First-principles data

| Crystal | Space group | Theory | Formation energy per atom [eV atom⁻¹] |
|---|---|---|---|
| VBiO₄ | Cmcm | DFT-r2SCAN | -2.06 |
| Pd₄Ba₂Si₃ | Cmce | DFT-r2SCAN | -0.56 |
| ScNpO₆H₂ | P1̄ | DFT-r2SCAN | -2.43 |
| Ga₃ZnPd₄Ba₂ | P4̄m2 | DFT-r2SCAN | -0.67 |